{"formula": "H loss from SiHI₂* to give SiI₂* and H* on Si-terminated C49-TiSi₂(021) (a axis shortest, b axis longest)", "xc": "harmonic transition-state theory on r2SCAN+rVV10//rev-vdW-DF2", "remark": "the same calculation in rev-vdW-DF2 missed its lab check on barriers; an adsorbate has partly split; a lower path, on which other bonds change too, may exist", "log10 of the backward rate constant in s⁻¹ (300 °C, per site at unit coverages)": 6.4}